Calculated properties

| compound | symmetry | system | functional | remark | result |
|---|---|---|---|---|---|
| Zr2TiVS8 | No. 164 | As_S (site 1 of 4), 1 of 24 replaced | BEEF-vdW | doubtful: the moment doesn't fit the electron count, so bands are partly filled on this k-mesh | calculated occupied-unoccupied gap 0.000 eV |
| Sn5Ge4Si3 | No. 156 | Bi_Si (next to 3 Ge and 1 Sn), 1 of 9 replaced | HSE06 | doubtful: the moment doesn't fit the electron count, so bands are partly filled on this k-mesh | calculated occupied-unoccupied gap 0.000 eV; total magnetic moment per cell 0.500 μB; largest local magnetic moment (spin contribution) 0.047 μB |
| Ga7P3As2Sb2 | No. 1 | neutral Va_Sb (site 1 of 2), 28-atom host supercell | PBEsol | - | calculated occupied-unoccupied gap 0.000 eV |
| niobium diarsenide | No. 12 | - | TM | - | calculated occupied-unoccupied gap 0.000 eV |
| GdP5 | P21/m | Ca substituting for Gd, 1 in 6 | HSE06 | - | calculated occupied-unoccupied gap 0.000 eV |
| Cr3Mn3O8 | No. 12 | neutral Va_Mn (4-fold site), 28-atom host supercell | vdW-DF-C09 | not the ground state | calculated occupied-unoccupied gap 0.000 eV |
| CrVO4-type PVO4 | Cmcm | neutral V vacancy, 36-atom cell | HSEsol | not the ground state | calculated occupied-unoccupied gap 1.972 eV; total magnetic moment per cell 7 μB; largest local magnetic moment (spin contribution) 1.649 μB |
| In3Ga3PAs5 | No. 6 | - | PBEsol | - | calculated occupied-unoccupied gap 0.041 eV |
| CaAs2 | No. 11 | Bi_As (site 2 of 2), 1 of 16 replaced | HSE06 | - | calculated occupied-unoccupied gap 0.000 eV |
| TaRhCuGa | No. 216 | neutral Ga_Rh, 32-atom host supercell | r2SCAN | - | calculated occupied-unoccupied gap 0.000 eV |
| In6Ga2As7Sb | No. 8 | - | LDA | - | calculated occupied-unoccupied gap 0.000 eV |
| Ti3SiO8 | No. 10 | neutral Va_O (site 2 of 4), 48-atom host supercell | LC-ωPBE | - | calculated occupied-unoccupied gap 6.056 eV; total magnetic moment per cell 2 μB; largest local magnetic moment (spin contribution) 0.623 μB |
| Mg2FeTaO6 | No. 146 | neutral Va_Ta, 40-atom host supercell | M08-SO | not the ground state | calculated occupied-unoccupied gap 2.214 eV; total magnetic moment per cell 15 μB; largest local magnetic moment (spin contribution) 4.372 μB |
| ordered Hg0.625Zn0.375Te | No. 1 | Bi_Te (site 2 of 8), 1 of 16 replaced | r2SCAN | - | calculated occupied-unoccupied gap 0.000 eV |
| monoclinic wolframite scandium niobate | - | Zn_Nb, 1 of 4 replaced | M05-2X | - | calculated occupied-unoccupied gap 3.301 eV; total magnetic moment per cell 3 μB; largest local magnetic moment (spin contribution) 0.749 μB |
| HfMoSb4 | Cm | - | PBEsol | - | calculated occupied-unoccupied gap 0.000 eV |
| Mg2PN3 | Cmc21 | Se substituting for P, 1 in 6 | HSE06 | - | calculated occupied-unoccupied gap 1.726 eV; total magnetic moment per cell 1 μB; largest local magnetic moment (spin contribution) 0.368 μB |
| ordered Si0.5Ge2.5N4 | No. 6 | neutral Va_Ge (site 3 of 5), 28-atom host supercell | r2SCAN | - | calculated occupied-unoccupied gap 0.586 eV |
| mercuric selenide | No. 136 | In_Hg, 1 of 16 replaced | SCAN+rVV10 | - | calculated occupied-unoccupied gap 0.000 eV |
| ZrIBr2 | No. 38 | Te_Br (site 1 of 3), 1 of 16 replaced | HSE06+D3(BJ) | - | calculated occupied-unoccupied gap 0.000 eV |
| Mg3Nb6O11 | No. 164 | W_Nb, 1 of 12 replaced | HSE06 | doubtful: a missing or small moment may come from starting with too little spin, or none | calculated occupied-unoccupied gap 0.000 eV |
| Al2O3 | Pm | N substituting for O (site 8 of 9), 1 in 18 | GW (G0W0@r2SCAN) | - | calculated occupied-unoccupied gap 4.231 eV |
| Cd3HgSe2Te2 | Amm2 | Sb substituting for Te, 1 in 8 | LDA | - | calculated occupied-unoccupied gap 0.000 eV |
| chalcopyrite AGSe | No. 122 | Cu_Ga, 1 of 8 replaced | HISS | - | calculated occupied-unoccupied gap 0.000 eV |
| ordered Hf0.5Ti0.5Zn | No. 123 | neutral Ti_Hf, 32-atom host supercell | WC | - | calculated occupied-unoccupied gap 0.000 eV |
| Hg5ZnS3Se3 | No. 156 | - | PBEsol | - | calculated occupied-unoccupied gap 0.000 eV |
| Al7As5Sb2 | No. 8 | neutral Va_As (site 3 of 3), 28-atom host supercell | r2SCAN | - | calculated occupied-unoccupied gap 0.000 eV |
| stannite-type CCdTS | - | Fe_Cu, 1 of 8 replaced | LDA | - | calculated occupied-unoccupied gap 0.000 eV |
| digallium pentatelluride | No. 87 | Ni_Ga, 1 of 8 replaced | HSE06 | - | calculated occupied-unoccupied gap 0.476 eV; total magnetic moment per cell 3 μB; largest local magnetic moment (spin contribution) 1.442 μB |
| LiSrHTa2O7 | No. 40 | Ru_Ta (6-fold site), dopant: Ru, 25% | TASK | - | calculated occupied-unoccupied gap 0.225 eV |
| Ag2Cr3TaS8 | No. 10 | neutral Va_Cr (site 1 of 2), 28-atom host supercell | PBEsol | not the ground state | calculated occupied-unoccupied gap 0.000 eV |
| Al2V2O7 | No. 15 | neutral Va_V, 44-atom host supercell | HSE06 | - | calculated occupied-unoccupied gap 0.962 eV; total magnetic moment per cell 3 μB; largest local magnetic moment (spin contribution) 0.766 μB |